DFT results

crystal, space group, case, functional, remark, formation enthalpy [eV/atom]
LiSb3O8, No. 14, -, HSE06, doubtful: it includes the strain energy of another functional's geometry, -1.52
Al3Nb2, No. 63, -, PBEsol, -, -0.23
MgMnCoPt, F-43m, -, HSE06, -, -0.54
GaAl3N3P, No. 8, -, r²SCAN, -, -1.01
CrTiWC3, No. 187, P-6m2 atomic arrangement with 0% mixed pairs, PET-OMat-S (machine-learned potential), -, -0.11
Ir2CoFe13, No. 123, -, PBEsol, -, 0.00
ordered In0.8Ga0.2P0.8As0.2, No. 160, -, LDA, doubtful: it includes the strain energy of another functional's geometry, -0.22
ordered In0.1Ga0.1Al0.8As0.4P0.6, No. 6, -, PBEsol, -, -0.45
CuPtAsO, No. 129, -, r²SCAN, doubtful, -0.40
Pt5Cu, P-62m, -, rev-vdW-DF2, doubtful: it includes the strain energy of another functional's geometry, 0.02
Ta2PbBaS6, No. 123, -, WC, doubtful: it includes the strain energy of another functional's geometry, -1.07
CaY2O4, Fd-3m, -, PBEsol, -, -3.47
ordered Pd5Al0.5Ga0.5As, No. 139, -, SevenNet-l3i5 (machine-learned potential), -, -0.53
Hg2MgSeTe2, No. 71, -, HSE06, doubtful: it includes the strain energy of another functional's geometry, -0.36
LiAlF6, No. 225, -, WC, doubtful: it includes the strain energy of another functional's geometry, -2.31
PtVSe2Te2, No. 156, -, LDA, doubtful: it includes the strain energy of another functional's geometry, -0.38
ZnMg3Cu4Pd, No. 42, -, PBEsol, -, -0.16
V2Ti2CN3, No. 65, -, MACE-MPA-0 (machine-learned potential), -, -1.29
Ga4AuPdTi2, No. 38, -, WC, doubtful: it includes the strain energy of another functional's geometry, -0.41
AlAuAg2, No. 123, -, HSE06, -, -0.06
Al4Rh3, No. 166, -, vdW-DF-C09, doubtful: it includes the strain energy of another functional's geometry, -0.87
Hf4Fe3Rh, P4/mmm, -, MACE-MPA-0 (machine-learned potential), -, -0.46
Cs2GeBr4, No. 139, -, PBEsol, -, -1.46
NbOBr2, C2, -, MACE-MPA-0+D3(BJ) (machine-learned potential), -, -1.78
VMoS3Se, No. 6, -, BEEF-vdW, doubtful: it includes the strain energy of another functional's geometry, -0.72
Ni11SbAs2, No. 38, -, PBE, -, -0.11
Mg2CaGe2, No. 139, -, PET-OMat-S (machine-learned potential), -, -0.41
NbRuFeIn, F-43m, -, RPA@r2SCAN, -, -0.17
CaAuAs, P-6m2, -, mBEEF, -, -1.02
HfRu6Sn, P4/mmm, -, HSE06, doubtful: it includes the strain energy of another functional's geometry, 0.00
AlInBaO4, No. 107, -, r²SCAN, -, -2.52
Al2B5N4P3, R3m, -, rev-vdW-DF2, -, -0.50